Computed values

O/Ru(0001) at θ = 1/4 ML, hcp hollow sites, (2×2), band of the C-H stretch of CH3 bonded to Al and Ru (the lower in wavenumber of 2 such; one mode per cell) at the reacting site after the step AlMe3 → AlMe2* + Me*, 1.0 nm² cell / rev-vdW-DF2 (remark: the product may have lower forms) / mean length of the bonds involved in the stretch: 1.116 Å
TiN [Fm-3m, cubic], close-packed ledge of type B (triangular microfacet) on the (111) surface, Ti-terminated,, unreconstructed, one layer high, from the vicinal (332) surface with terraces 13.8 Å wide, lowest-energy edge termination in PBEsol at midway chemical potentials, whose least coordinated atom is Ti with 3 neighbours, with 0.67 more N atoms per period than the crystal and its terraces would have / r²SCAN+rVV10 on rescaled PBEsol geometries (remark: this method missed its lab check; run without spin, though a magnetic state lies lower; the unreconstructed terrace may be unstable against steps) / step formation energy per period at chemical potentials midway between the elemental limits: -631 meV / formation energy per unit length of step edge (chemical potentials centered between the pure-element bounds): -210.8 meV/Å / step formation energy per period in the Ti-rich limit (μ_Ti of pure Ti): 733 meV / step formation energy per period in the N-rich limit (μ_N of pure N): -1995 meV